DFT results

With optB88-vdW, we obtain for CaV3O8 [C2/m] a D(E) averaged from about 0.4 eV below to about 0.4 eV above EF of 0.303 states/eV per atom, a spin polarisation near the Fermi level of 91.86 % and a highest spin moment of any atom of 0.846 Bohr magnetons.
Calculations on C6CrGe3Ta2 [P3m1, trigonal] with HSE06 yield a D(E) averaged from about 0.4 eV below to about 0.4 eV above EF of 0.167 states/eV per atom, a spin polarisation near the Fermi level of 9.95 % and a highest spin moment of any atom of 2.431 Bohr magnetons.